First-principles data

DFT (r2SCAN) gives Ti₂WB₄ (Imm2) a formation energy per atom of -0.93 eV per atom.
r2SCAN, of the electrons alone, at long wavelengths predicts that Ba₃HfTi₂O₉ (P-3m1) has a birefringence magnitude of 0.007 and a refractive index n of 2.312.
DFT (PBEsol) predicts that MoTe₃O₉ (P31c) has a formation energy per atom of -1.31 eV per atom.
DFT (r2SCAN) predicts that Ti₅ZnB₈ (P-6m2) has a ρ_calc of 4.76 g/cc, an E_compound − E_competing phases of 37 meV/atom, a cohesion energy of 6.28 eV per atom and a density of states at the Fermi level of 0.18 per eV per atom.
DFT (r2SCAN) predicts that SrCa₃Cd₂ (P6/mmm) has a width of the transparency window above the lowest plasmon of 0.00 eV, a width of the spectral range with hyperbolic behavior of 0.00 eV, a chroma C* of 9, a CIELAB lightness of 87, an a* of -2 and a b* (yellowness/blueness) of 9.
r2SCAN+rVV10 gives Pt2ThSe2S2 (C2/c) a net spin moment of 0.00 μB/atom.
vdW-DF-cx predicts that ScSbO₃ (R-3) has a formation energy per atom of -2.40 eV per atom.
DFT (r2SCAN) gives YWMoO₆ (P312) an atomic volume of 12.8 Å3/atom.